Simulation summary

polar orthorhombic (Pca21) ZrO2 with Yb on 18.8% of the cation sites and compensating vacancies on 4.69% of the O sites, stress-free, one quasi-random Zr26Yb6O61 cell, single domain, axis 1 the long one and 3 along the polarization as counted from fluorite by r²SCAN (remark: not checked against measurements; the polar phase is strongly distorted) => e31 0.40 C m⁻², e32 -0.77 C m⁻², e15 0.17 C m⁻², e24 0.55 C m⁻²
wurtzite GaN alloyed with Li and Ta at 12.5% and 12.5% of the cation sites, respectively, no applied stress, one SQS realization with cell contents Ga36Li6Ta6N48, uniformly poled (one domain) by LDA (remark: not checked against measurements; the gap is narrow, which makes responses unsure) => e31 -0.63 C m⁻², e15 -0.24 C m⁻², effective e31 of a clamped film -0.59 C m⁻²
wurtzite AlN with Ca on 16.7% of the cation sites and Si on 16.7% of the cation sites, (0001) film at -1% biaxial strain, one quasi-random Al32Ca8Si8N48 cell, single domain by LDA (remark: not checked against measurements) => e31 -0.70 C m⁻², e15 -0.48 C m⁻², effective e31 of a clamped film -1.10 C m⁻²
wurtzite Al0.67Sc0.33N with Zn on 8.33% of the cation sites and Hf on 8.33% of the cation sites, stress-free, one quasi-random Al24Sc16Hf4Zn4N48 cell, single domain by LDA (remark: not checked against measurements) => e31 -0.93 C m⁻², e15 -0.19 C m⁻², effective e31 of a clamped film -6.28 C m⁻²
polar orthorhombic (Pca21) ZrO2 with Gd on 6.25% of the cation sites and compensating vacancies on 1.56% of the O sites, (001) film at -1% biaxial strain, one quasi-random Zr30Gd2O63 cell, single domain, axis 1 the long one and 3 along the polarization as counted from fluorite by LDA (remark: not checked against measurements) => e31 6.28 C m⁻², e32 -2.43 C m⁻², e15 0.31 C m⁻², e24 1.47 C m⁻²
polar o-ZrO2 with 6.25% of the cations replaced by Al and 1.56% of the O sites left vacant as compensation, Zr30Al2O63 SQS (one configuration), (111) film, in-plane strain -1% biaxial, single domain, long axis labelled 1, polarization axis labelled 3 with its sense taken from the fluorite parent by r²SCAN (remark: not checked against measurements; the polar phase is strongly distorted) => e31 -0.49 C m⁻², e32 -2.33 C m⁻², e15 0.06 C m⁻², e24 1.09 C m⁻²
wurtzite AlN alloyed with Be and Zr at 12.5% and 12.5% of the cation sites, respectively, no applied stress, one SQS realization with cell contents Al36Be6Zr6N48, uniformly poled (one domain) by r²SCAN (remark: not checked against measurements; linear only in small strains) => e31 -0.72 C m⁻², e15 -0.19 C m⁻², effective e31 of a clamped film -1.36 C m⁻²
polar orthorhombic (Pca21) Hf0.5Zr0.5O2 with Sc on 6.25% of the cation sites and compensating vacancies on 1.56% of the O sites, (001) film at -3% biaxial strain, one quasi-random Hf15Zr15Sc2O63 cell, single domain, axis 1 the long one and 3 along the polarization as counted from fluorite by r²SCAN+rVV10 (remark: not checked against measurements) => e31 -0.30 C m⁻², e32 -1.79 C m⁻², e15 0.07 C m⁻², e24 0.89 C m⁻²
polar o-ZrO2 with 9.38% of the cations replaced by Ca and 4.69% of the O sites left vacant as compensation, zero stress, single Zr29Ca3O61 SQS, single domain, axis 1 ∥ long axis, axis 3 ∥ P (fluorite reference) by PBEsol (remark: not checked against measurements; the polar phase is strongly distorted) => e31 -0.29 C m⁻², e32 -0.91 C m⁻², e15 0.09 C m⁻², e24 0.85 C m⁻²
ZrO2 (polar orthorhombic, Pca2_1) co-doped with Gd on 6.25% and Si on 3.12% of cation sites, with charge-compensating vacancies on 1.56% of the O sublattice, zero stress, single Zr29Gd2SiO63 SQS, single domain, axis 1 ∥ long axis, axis 3 ∥ P (fluorite reference) by PBEsol (remark: not checked against measurements) => e31 -0.33 C m⁻², e32 -1.07 C m⁻², e15 0.14 C m⁻², e24 0.92 C m⁻²
Pca21-phase Hf0.5Zr0.5O2 with W on 12.5% and vacancies on 6.25% of the cation sites, the vacancies compensating the dopant charge, zero stress, single Zr14Hf12W4O64 SQS, single domain, axis 1 ∥ long axis, axis 3 ∥ P (fluorite reference) by r²SCAN+rVV10 (remark: not checked against measurements; the polar phase is strongly distorted) => e31 -1.62 C m⁻², e32 -0.92 C m⁻², e15 -0.27 C m⁻², e24 0.19 C m⁻²
Al0.75Sc0.25N (wurtzite), Hf content 6.25% of cation sites, compensating cation vacancies 2.08% of cation sites, (0001) film, +2% biaxial strain, one Al32Sc12Hf3N48 SQS, single-domain by PBEsol (remark: not checked against measurements) => e31 -0.72 C m⁻², e15 -0.10 C m⁻², effective e31 of a clamped film -4.96 C m⁻²